PtNi2Cu3 (Cm) by BEEF-vdW -> density of states within about 0.2 eV of the Fermi level 0.964 states/eV per atom
HfSiW (Pnma), (100) surface, 6.9 Å film by PBEsol -> density of states within about 0.2 eV of the Fermi level 0.774 states/eV per atom